Simulation summary

fcc Ag Σ17[001](410) symmetric tilt GB
functional: r2SCAN
remark: this method missed its lab check
grain boundary energy: 0.558 J/m²
excess volume per area: 0.37 Å

tetragonal BaTiO₃ (space group P4mm, no. 99), oxygen-site sulfur, 1b site, 2 Ti neighbours, mean distance 2.05 Å, μi = μi(elemental phase)
functional: r2SCAN with HSE06 band edges
remark: the perfect host is probably unstable at 0 K; not checked against measurements
formation energy with Fermi level in mid gap: 4.30 eV
most stable charge with Fermi level in mid gap: 0.00 e

an adlayer of NO on Si-terminated TaSi2(10-12), 1.53 nm² cell
functional: r2SCAN+rVV10//rev-vdW-DF2
remark: not checked against measurements; the surface itself rearranges; may be too high, as it was run without spin
mean adsorption energy per adsorbate (negative if bound) (0.7 per nm²): -2.91 eV
mean adsorption energy per adsorbate (negative if bound) (2.6 per nm²): -2.77 eV
mean adsorption energy per adsorbate (negative if bound) (3.9 per nm²): -2.66 eV
mean adsorption energy per adsorbate (negative if bound) (7.9 per nm²): -2.44 eV

gas-phase ion-pair formation e⁻ + InMe(O2CH) → In(O2CH)⁺ + CH3⁻ + e⁻
functional: r2SCAN-D4//ωB97X-D3(BJ)
remark: not checked against measurements
thermochemical threshold energy at 0 K: 9.76 eV

amorphous HfO₂ with 6.7 OH/nm², (cyclopentadienyl)tris(dimethylamido)hafnium adsorbed on a full inhibitor layer of 2,2,6,6-tetramethyl-3,5-heptanedione (enol) (bound by Hthd + OH* → C11H19O2* + H2O; 1.7 per nm²), less one molecule per cell,, 1.19 nm² supercell
functional: transition-state theory on HSE06-D3(BJ)//r2SCAN+rVV10
remark: not checked against measurements; one patch of a glass that a learned potential made; with estimated vibrations
Arrhenius activation energy of molecular desorption (250 °C): 1.23 eV
log10 of the rate constant of molecular desorption in s⁻¹ (150 °C): 4.4
log10 of the rate constant of molecular desorption in s⁻¹ (250 °C): 7.3
log10 of the rate constant of molecular desorption in s⁻¹ (350 °C): 9.2

α-cristobalite SiO2(101) with 4.9 single silanols per nm², reaction O-H* + O-HfCl3* → (O)2HfCl2* + HCl (later ligand exchange; following O-H* + HfCl4 → O-HfCl3* + HCl; the grafted Hf is bonded to one O and one OH of the surface), 1.63 nm² cell
functional: HSE06-D3(BJ)//r2SCAN+rVV10
remark: r2SCAN+rVV10 missed its lab check on barriers
activation barrier: 0.71 eV
reverse barrier (from the adsorbed products): 0.17 eV
overall barrier (largest rise from any state to a later one, desorption included): 0.74 eV

bare Cu(100) surface, ordered monolayer of the amine C4H11N (R-NH2 → RNH2*, R = butyl)
functional: r2SCAN+rVV10 on rev-vdW-DF2 geometries
remark: not checked against measurements; a small difference, which magnifies errors; at one density or more, not every molecule is bonded to the surface
reaction energy per added molecule (on going from 3.94 to 4.51 per nm², negative if favourable): -0.3 eV
reaction energy per added molecule (on going from 4.51 to 5.26 per nm², negative if favourable): -0.6 eV

TiN(111), with a full layer of O in the places of the next N, after adsorbing 3.2 F per nm², 0.93 nm² surface cell
functional: r2SCAN+rVV10
remark: a rebuilt layer, which a real surface needn't reach
number of broken back bonds in the cell: 9

gas-phase electron-impact dissociative ionization e + FeCl₂(CO)₃ → FeCl(CO)₃⁺ + Cl + 2e
functional: PBE0-D3(BJ)//ωB97X-D3(BJ)
remark: not checked against measurements; a ground state's spin is unsure
thermochemical threshold energy at 0 K: 10.45 eV

bare RuAl (110) substrate, surface Ru atom (bonded to 6 Al and 4 Ru, and to C and O of the adsorbate; 0.1 Å above the adsorbate-free surface's top heavy atom) beside reacted HCOOH (split into CHO2 (on Al and Ru) and H (on Ru)), adsorbed at an areal density of 1.00/nm²
functional: r2SCAN+rVV10
remark: other products may be lower
shortest bond length Ru-Al: 2.52 Å
longest bond length Ru-Al: 2.70 Å
shortest bond length Ru-Ru: 2.89 Å
longest bond length Ru-Ru: 3.09 Å
bond length Ru-C (to the adsorbate): 2.29 Å
bond length Ru-O (to the adsorbate): 2.31 Å

vacancy-compensated Ca-doped Pca2₁ HfO₂, Ca on 3.12% of cation sites and vacancies on 1.56% of O sites, in-plane lattice fixed to the polar phase's (001) plane at +2% biaxial strain, most stable orientation of this phase, one Hf₃₁CaO₆₃ special quasirandom structure
functional: r2SCAN
remark: not checked against measurements
shortest edge of the pseudocubic cell: 4.983 Å
middle edge of the pseudocubic cell: 5.134 Å
longest edge of the pseudocubic cell: 5.356 Å

clean C54 TiSi₂(001) surface, B atom (bonded to 4 H and B) of intact adsorbed B2H6, adsorbed at an areal density of 0.64/nm²
functional: PBEsol ΔSCF on r2SCAN+rVV10 geometries
remark: not checked against measurements; the thin slab distorts; the surface is metastable, as it has a lower form; at best metastable, as a reacted form is lower; a charge-transfer final state, so the main line may lie higher
core-level B 1s binding-energy shift (relative to B bonded to 4 H and B in gaseous B2H6, after adding the adsorbate-free surface's work function): -3.55 eV

gas-phase dissociation SiH3(nBu) → SiH2(nBu) + H
functional: CCSD(T)//ωB97X-D3(BJ)
remark: not checked against measurements
bond dissociation energy at 0 K: 3.95 eV

β-Si₃N₄(0001) with 6.0 OH/nm² and 6.0 NH/nm², reaction Ru(dmbd)(CO)3 → Ru(dmbd)(CO)2* + CO (Ru(dmbd)(CO)3 = tricarbonyl(2,3-dimethylbutadiene)ruthenium), A = 1.50 nm², P = 10 Pa
functional: transition-state theory on ωB97M-V//r2SCAN+rVV10
remark: r2SCAN+rVV10 missed its lab check on sticking probabilities; the slab has a lower form; with estimated vibrations
log10 of the net rate per site in s⁻¹, ignoring competing reactions (150 °C): -10.7
log10 of the net rate per site in s⁻¹, ignoring competing reactions (250 °C): -8.8
log10 of the net rate per site in s⁻¹, ignoring competing reactions (350 °C): -7.6
log10 of the net rate per site in s⁻¹, ignoring competing reactions (450 °C): -6.6

amorphous oxide with a metal composition of In:Ga:Zn = 2:1:2, Ga atom (bonded to 4 O; 3.94 Å from the defect) at an O vacancy (charge 0; the missing O was bonded to 2 In and 2 Zn; nearest metals Zn at 1.6 Å, Zn at 1.7 Å, In at 1.9 Å, In at 2.6 Å and Ga at 3.4 Å)
functional: r2SCAN
remark: not checked against measurements; a learned potential made the glass; with the core hole its sign may differ
initial-state Ga 1s binding-energy shift (relative to its element's mean in the defect-free film): -0.14 eV
initial-state Ga 1s binding-energy shift (relative to the same atom without the defect): -0.06 eV

amorphous oxide with a metal composition of In:Ga:Zn = 2:1:1, O atom (neighbours Ga at 1.86 Å (which has 4 O), Ga at 1.90 Å (4 O), In at 2.26 Å (6 O); 2.5 Å from the defect) at interstitial H (charge -1; as H on metal; nearest metals Ga at 1.7 Å, Ga at 1.7 Å, Ga at 2.8 Å, Ga at 3.1 Å and Zn at 3.3 Å)
functional: LAK ΔSCF on r2SCAN geometries
remark: not checked against measurements; a learned potential made the glass; usually not the lowest form at this charge; without the cell's charged background, about 0.2 eV higher per unit of positive charge
core-level O 1s binding-energy shift (relative to its element's mean in the defect-free film): -0.01 eV

atomic O adsorbed on bare tetragonal SrTiO3(001), SrO-ended, areal density of adsorbates: 0.83 nm⁻²
functional: HSE06-D3//r2SCAN+rVV10
remark: not checked against measurements; the real surface's reconstruction is left out
adsorption energy (negative if bound): -2.84 eV
adsorption energy (against half a free O2 molecule): -0.13 eV

ZnO:Mg (75 cat%), layered hexagonal structure with the layers fixed flat, stress-free, Mg₃₆Zn₁₂O₄₈ SQS supercell, one configuration
functional: r2SCAN+rVV10
effective coordination number of Mg: 4.9
mean bond length of Mg: 2.033 Å
effective coordination number of Zn: 4.8
mean bond length of Zn: 2.048 Å
effective coordination number of O: 4.9
mean bond length of O: 2.037 Å

bare Rh(111), surface Rh atom (bonded to 9 Rh, and to Si of the adsorbate; 0.1 Å above the adsorbate-free surface's top heavy atom) beside reacted SiCl4 (split into Cl3Si (on Rh) and Cl (on Rh)), coverage 1.01 per nm²
functional: r2SCAN+rVV10
remark: other products may be lower
shortest bond length Rh-Rh: 2.64 Å
longest bond length Rh-Rh: 2.74 Å
bond length Rh-Si (to the adsorbate): 2.21 Å

Si-O bond breaking by H₃PO₄ in the water-solvated Si(CH₃)(OH)₂-OSi(OH)₃ cluster model of a low-permittivity organosilicate, microsolvated by 3 extra waters, 1 mol/L etchant, associative route
functional: PBE0-D3(BJ)/SMD//B3LYP-D4
remark: this method missed its lab check
Gibbs energy of the reactant complex relative to the separated reactants (25 °C): 6.2 kJ/mol
Gibbs energy of the intermediate relative to the separated reactants (adduct, 25 °C): 69.6 kJ/mol
Gibbs energy of the second transition state relative to the separated reactants (Si-O breaks and H transfer, 25 °C): 81.5 kJ/mol
Gibbs energy of the product complex relative to the separated reactants (25 °C): 10.2 kJ/mol

gas-phase dissociative ionization e⁻ + IrCp(C2H4)2 → Ir(C2H4)2⁺ + Cp + 2 e⁻
functional: B2GP-PLYP-D3(BJ)//ωB97X-D3(BJ)
remark: not checked against measurements; a ground state's spin is unsure
thermochemical threshold energy at 0 K: 11.45 eV

amorphous oxide with a metal composition of In:Ga:Zn = 1:2:1, Ga atom (bonded to 4 O; 3.93 Å from the defect) at interstitial H (charge -1; as H on metal; nearest metals Zn at 1.7 Å, In at 2.0 Å, In at 2.6 Å, Zn at 3.0 Å and Ga at 3.1 Å)
functional: r2SCAN
remark: not checked against measurements; a learned potential made the glass; usually not the lowest form at this charge; without the cell's charged background, about 0.2 eV higher per unit of positive charge; with the core hole its sign may differ
initial-state Ga 1s binding-energy shift (relative to its element's mean in the defect-free film): -0.41 eV
initial-state Ga 1s binding-energy shift (relative to the same atom without the defect): -0.15 eV

hydroxylated m-ZrO₂(1̄11) slab with 4.5 bridge-bonded OH per nm² of surface, C atom (in C6H6N; bonded to N and 2 C) of the adsorbed product of the step OH* + aniline → NHPh* + H2O, adsorbed at an areal density of 0.75/nm²
functional: r2SCAN ΔSCF on r2SCAN+rVV10 geometries
remark: its lab check passed, but had no case like this; the product may have lower forms
core-level C 1s binding energy (from the vacuum level of the adsorbate-free surface, calibrated to one measured line): 289.99 eV

gaseous MoH(OSi(OH)(OSiH3)2)(MeCp)(CO)(NO)
functional: ωB97X-D3(BJ)
dipole moment: 4.16 D

film of ZrO₂ on SiO₂-covered Si(001), Si atom (bonded to 4 O at 1.60 to 1.67 Å; 2.6 Å into the amorphous SiO2 from the SiO2/ZrO2 interface nearest the channel's lower face) in a stack
functional: r2SCAN ΔSCF on HSE06 geometries
remark: atoms' shifts narrowly missed their lab check; one small model of the interface; the frozen core made Si's shifts 12% too large in test molecules; includes this model's interface dipole
core-level Si 2p binding-energy shift (relative to the mean line inside the Si): 4.65 eV

SiO₂-on-Si₃N₄ structure, Si atom (bonded to 4 N at 1.66 to 1.76 Å; 6.0 Å into the amorphous Si3N4 from the interface) in a stack
functional: HSE06
remark: one small model of the interface
intrinsic-atomic-orbital (IAO) charge of Si (ground state): 1.51 e

oxygen vacancy near the a-HfO₂/a-In₃GaZn₂O₈ interface, 2.0 Å into the amorphous In3GaZn2O8 from interface 2, total charge +1, reaction: H in the O vacancy → the vacancy + H on a nearby anion
functional: r2SCAN
remark: one path at one site in one model; may include a change elsewhere in the stack; an end point may not be fully relaxed; only H's modes are counted; not checked against measurements
zero-point correction to the forward barrier (with hydrogen): -0.061 eV
zero-point correction to the forward barrier (with deuterium): -0.043 eV
zero-point correction to the reverse barrier (with hydrogen): -0.184 eV
zero-point correction to the reverse barrier (with deuterium): -0.130 eV
zero-point correction to the reaction energy (with hydrogen): 0.123 eV
zero-point correction to the reaction energy (with deuterium): 0.087 eV

amorphous In-Ga-Zn oxide (In:Ga:Zn = 3:1:1), Zn atom (bonded to 4 O; 3.42 Å from the defect) at an O vacancy holding one H (charge +1; as H on metal; the missing O was bonded to 2 In and 1 Zn; nearest metals In at 1.8 Å, Zn at 1.9 Å, In at 2.1 Å, In at 3.3 Å and Zn at 3.4 Å)
functional: r2SCAN
remark: not checked against measurements; a learned potential made the glass; includes a lasting rearrangement of the glass; without the cell's charged background, about 0.2 eV higher per unit of positive charge; with the core hole its sign may differ
initial-state Zn 1s binding-energy shift (relative to its element's mean in the defect-free film): -0.19 eV
initial-state Zn 1s binding-energy shift (relative to the same atom without the defect): -0.03 eV

wurtzite AlN:La with 16.7% cation substitution and La columns running along the c axis, fully relaxed Al₄₀La₈N₄₈ supercell, single-domain
functional: PBEsol
remark: the same calculation in r2SCAN+rVV10 missed its lab check
piezoelectric constant d33: 4.3 pm/V
piezoelectric constant d31: -2.4 pm/V
piezoelectric constant d15: -7.5 pm/V
piezoelectric constant d33,f of a clamped film (along c): 3.00 pm/V

1,3-dimethylimidazol-2-ylidene adsorbed on Si(100)-(2×1), with one H on each dimer atom, non-dissociative adsorption, θ = 0.85 nm⁻²
functional: ωB97M-V//r2SCAN+rVV10
remark: not checked against measurements
adsorption energy (negative if bound): -0.53 eV

wurtzite AlN with 4.17% Zn and 4.17% Hf on the cation sublattice, zero stress, one Al₄₄Zn₂Hf₂N₄₈ SQS supercell, best unconstrained minimum-energy path found for switching 48 f.u.
functional: PBEsol
remark: not checked against measurements
switching barrier: 82.8 meV per formula unit

the gas-phase abstraction NbCl5 + SiH3 → NbCl4 + SiH3Cl
functional: PBE0-D3(BJ)//ωB97X-D3(BJ)
remark: the same calculation in ωB97M-V missed its lab check on transition metals' reaction enthalpies
reaction enthalpy at 298 K: -165.7 kJ/mol